Task: estimate the r2SCAN+U result for Ag2CdNiO4 (P2/c).
Answer: atomic volume 12.9 Å3/atom

Task: estimate the HSE06+D3 result for As2S3 (Pnma).
Answer: calculated minimum vertical gap between the valence and conduction bands 1.88 eV and ρ 4.02 g/cc
Experiment gives As2S3 (monoclinic, P21/c) a density of 3.43 g/cm³. Experiment gives As2S3 (phase not stated) a smallest direct gap of 2.8 eV (single crystal, absorption).

Q: What does a fit to the RPA's screening (on r2SCAN's bands) give for MgCd2GeTe2Se2 (P3m1)?
A: The screening parameter μ is 1.16 Å⁻¹.

Q: What does DFT-r2SCAN give for IrO3 (R-3c)?
A: The net magnetization is 0.00 μ_B/atom.

Q: What does DFT-r2SCAN give for Sc2TcCu (Fm-3m)?
A: The K0 is 119 GPa.

Task: estimate the r2SCAN+rVV10 result for BaSe3 (P-42_1m).
Answer: net magnetization 0.00 μ_B/atom

Q: What does AMSET (on r2SCAN's bands) give for HfSnO4 (Pmmm)?
A: The μn (photodiode) is 149.4 cm²/Vs and the μp in the photodiode is 12.4 cm²/Vs.

Q: What does DFT-r2SCAN give for ZrPd2 (I4/mmm)?
A: The current spin polarization P (majority minus minority) is 0.00 %, the minimum plasma frequency over all directions is 3.53 eV, the largest principal value of the plasma frequency tensor is 4.81 eV, the product of bulk resistivity and electron mean free path is 13.0 10⁻¹⁶ Ω m², the minimum ρλ over the transport axes is 10.8 10⁻¹⁶ Ω m² and the ρλ along the worst axis is 21.8 10⁻¹⁶ Ω m².

Q: What does DFT-r2SCAN give for Sc15Ru20In4Ga (P1)?
A: The maximum local magnetic moment is 0.95 μB, the magnetization is 0.00 T, the abs((N_↑ − N_↓)/(N_↑ + N_↓)) at EF is 0.00 % and the lowest energy among non-FM spin configurations, referenced to FM is -10 meV per magnetic atom.

Q: What does DFT-r2SCAN give for ZrNiBi(110) surface (F-43m) (no spin)?
A: The surface energy is 0.87 J/m2.

Task: estimate the DFT-r2SCAN result for Cs4Te3S3(100) surface (P1).
Answer: surface energy 0.17 J/m2

Task: estimate the r2SCAN, with independent particles result for BaZnSi (P4/nmm).
Answer: film extinction coefficient at 365 nm 2.90 and refractive index n of the film at 365 nm 2.57

Task: estimate the DFT-PBEsol result for TiO (P-62m).
Answer: K0 238 GPa

Task: estimate the DFT-HSE06 result for ZnGeN2 (I-42d) (temperature: 300, grain: 20).
Answer: HSE06 lattice thermal conductivity κ_lat in the c direction at 300 K from the phonon Boltzmann equation 70.49 W/(m·K)

Task: estimate the DFT-r2SCAN result for HgZn3O4 (Pmn21).
Answer: shear modulus 29 GPa and Young's modulus 81 GPa

Task: estimate the Boltzmann equation in PET-MAD, on a structure that the potential relaxed and DFT didn't result for Mg8Se2S13 (P1) (temperature: 300).
Answer: average phonon thermal conductivity at 300 K from Boltzmann transport with an ML potential 0.94 W/(m·K), lattice thermal conductivity along the most conductive direction at 300 K from the Boltzmann transport equation with a machine-learned potential 0.97 W/(m·K), lowest directional lattice thermal conductivity at 300 K from the Boltzmann transport equation with a machine-learning interatomic potential 0.91 W/(m·K), MLIP-based Boltzmann-transport lattice thermal conductivity anisotropy (highest/lowest direction) at 300 K 1.06, orientation-averaged phonon thermal conductivity at 300 K excluding phonon-isotope scattering (BTE with MLIP force constants) 0.94 W/(m·K) and mean ratio of phonon linewidth to phonon frequency at 300 K from the Boltzmann equation with MLIP force constants 6.68 %